Task: estimate the scalar-relativistic r²SCAN result for a neutral N atom interacting with a neutral Se atom in vacuum (lowest electronic state found, classical scattering, repulsive part of the potential, N projectile on a stationary Se target, lab-frame energy) (remark: not checked against measurements).
Answer: elastic stopping cross section at 118 eV 74.0 eV Å², elastic stopping cross section at 353 eV 128 eV Å², elastic stopping cross section at 1177 eV 195 eV Å² and elastic stopping cross section at 3532 eV 256 eV Å²

Q: What does transition-state theory on r²SCAN+rVV10 give for the reaction [C2H3O2]* + Ru(dmpd)2 → dmpd* + [C2H3O2]Ru(dmpd)* (Ru(dmpd)2 = bis(2,4-dimethylpentadienyl)ruthenium) at a full inhibitor layer of acetic acid (bound by AcOH → C2H3O2* + ½ H2; 7.6 per nm²), less one molecule per cell, on bare Ru(0001) (1.57 nm² cell, gas at 10 Pa) (remark: not checked against measurements; from a constrained structure, not a true saddle; the final products' energy is unknown; with estimated vibrations)?
A: The log10 of net reaction events per site per second at 150 °C, disregarding competing reactions is -57.3, the log10 of net reaction events per site per second at 250 °C, disregarding competing reactions is -46.9 and the log10 of net reaction events per site per second at 350 °C, disregarding competing reactions is -39.8.